DFT results

La2AsS [P4/mmm]
functional: LDA
computed E_gap: 0.0 eV

Ga2SSeTe2Zn [P1, no. 1], -2% (100) biaxial strain
functional: HSE06
computed E_gap: 2.2 eV

Mg3CdO4 [P4/nmm]
functional: DD-RSH-CAM
computed E_gap: 4.2 eV

KRbLaYS4 [P2/m]
functional: LDA
computed E_gap: 2.2 eV